LAK on r2SCAN geometries predicts that an O atom (bonded to 1 In and 2 Ga; 3.35 Å from the defect) at an O vacancy (charge 0; the missing O was bonded to 2 In, 1 Ga and 1 Zn; nearest metals Zn at 1.8 Å, Ga at 1.9 Å, In at 2.6 Å, In at 2.6 Å and Ga at 3.3 Å) in low-density a-InGaZnO₄ (ρ = 4.75 g/cm³) (remark: such values missed their lab check; a learned potential made the glass) has a ¹⁷O quadrupolar coupling constant C_Q of 3.13 MHz.